Task: estimate the DFT (r2SCAN) result for ReTeS (space group F-43m) (temp. 600 K).
Answer: cutoff frequency for 50% of the phonon heat transport 50 cm^-1 and cutoff frequency for 90% of the phonon heat transport 97 cm^-1

Q: What does DFT (r2SCAN) give for orthorhombic DyAlO3 (temp. 300 K)?
A: The cutoff frequency for 50% of the phonon heat transport is 73 cm^-1 and the cutoff frequency for 90% of the phonon heat transport is 311 cm^-1.

Q: What does DFT (r2SCAN) give for SrPd(SeO3)2 (space group C2/c) (temp. 600 K)?
A: The cutoff frequency for 50% of the phonon heat transport is 46 cm^-1 and the cutoff frequency for 90% of the phonon heat transport is 244 cm^-1.

Task: estimate the r2SCAN+U result for Na2MnSiO4 (space group Pc) (temp. 300 K).
Answer: cutoff frequency for 50% of the phonon heat transport 55 cm^-1 and cutoff frequency for 90% of the phonon heat transport 136 cm^-1